Computed values

We ran HSE06 on Na$_{2}$Pb$_{3}$HfS$_{6}$ [C2/m] and found that its theoretical E$_{g}$ (direct) is 2.15 eV, its theoretical E$_{g}$^SOC is 1.78 eV and its theoretical lowest direct bandgap including spin-orbit interaction is 1.83 eV.
We ran r²SCAN on YCoBC [P4/nmm] and found that its L* value is 74, its a* value is 3, its CIELAB b* is -2 and its C* (CIELAB color) is 4.